Simulation summary

## amorphous In-Ga-Zn oxide (In:Ga:Zn = 2:1:2), O atom (bonded to 2 In and 1 Zn; 3.56 Å from the defect) at an O vacancy holding two H (charge +2; as one H on metal and a hydroxyl; the missing O was bonded to 2 In and 2 Zn; nearest metals In at 2.2 Å, In at 2.6 Å, Zn at 2.7 Å, Zn at 3.0 Å and In at 3.8 Å)
DFT (r2SCAN) results
remark: not checked against measurements; a learned potential made the glass; the structure isn't a minimum in HSE06; without the cell's charged background, about 0.2 eV higher per unit of positive charge; with the core hole its sign may differ
initial-state oxygen 1s core-electron binding energy minus its mean value in the film without defects: -0.08 eV
initial-state ΔBE(O 1s) vs. the same atom without the defect: 0.09 eV

## a-InGaZnO (In:Ga:Zn = 1:1:4), O atom (bonded to 1 In and 3 Zn; 3.49 Å from the defect) at interstitial H (charge -1; as a hydroxyl; nearest metals In at 2.4 Å, Zn at 2.5 Å, In at 2.6 Å, Zn at 2.6 Å and Ga at 3.5 Å)
DFT (r2SCAN) results
remark: not checked against measurements; a learned potential made the glass; it may ionize in a larger cell; metals trap two of the electrons, and in HSE06 such forms are almost never as stable as charge +1; without the cell's charged background, about 0.2 eV higher per unit of positive charge; with the core hole its sign may differ
initial-state oxygen 1s core-electron binding energy minus its mean value in the film without defects: -0.46 eV
initial-state ΔBE(O 1s) vs. the same atom without the defect: -0.27 eV

## a-InGaZnO4, O atom (bonded to 1 In, 1 Ga and 1 Zn; 3.22 Å from the defect) at interstitial H (charge +1; as a hydroxyl; nearest metals In at 2.6 Å, In at 2.6 Å, In at 2.8 Å, Ga at 3.3 Å and In at 3.3 Å)
DFT (r2SCAN) results
remark: not checked against measurements; a learned potential made the glass; without the cell's charged background, about 0.2 eV higher per unit of positive charge; with the core hole its sign may differ
initial-state oxygen 1s core-electron binding energy minus its mean value in the film without defects: 0.17 eV
initial-state ΔBE(O 1s) vs. the same atom without the defect: 0.17 eV

## a-InGaZnO (In:Ga:Zn = 1:3:6), O atom (bonded to 2 In and 1 Zn; 3.69 Å from the defect) at an O vacancy (charge 0; the missing O was bonded to 1 In, 1 Ga and 1 Zn; nearest metals Ga at 1.7 Å, In at 1.8 Å, Zn at 2.5 Å, Zn at 3.3 Å and Zn at 3.5 Å)
DFT (r2SCAN) results
remark: not checked against measurements; a learned potential made the glass; with the core hole its sign may differ
initial-state oxygen 1s core-electron binding energy minus its mean value in the film without defects: -0.57 eV
initial-state ΔBE(O 1s) vs. the same atom without the defect: -0.13 eV